Compound; Symmetry; Case; Theory; Separation of the niobium–phosphorus neighbours most extended by the load when sheared to 0% strain [Å]; Separation of the niobium–phosphorus neighbours most extended by the load when sheared to 1.4% strain [Å]; Separation of the niobium–phosphorus neighbours most extended by the load when sheared to 3.5% strain [Å]; Separation of the niobium–phosphorus neighbours most extended by the load when sheared to 7% strain [Å]; Separation of the niobium–phosphorus neighbours most extended by the load when sheared to 10.5% strain [Å]; Separation of the niobium–phosphorus neighbours most extended by the load when sheared to 14% strain [Å]
niobium phosphide; No. 109; NbAs-type, (001)[110] shear, other stress components relaxed; r²SCAN; 2.540; 2.548; 2.563; 2.590; 2.620; 2.655